First-principles data

formula	symmetry	method	compression modulus [GPa]
Ag<sub>3</sub>FBr<sub>2</sub>	P-3m1, no. 164	RPBE	32
Heusler MnNi<sub>2</sub>Sb	Fm-3m, no. 225	r2SCAN	150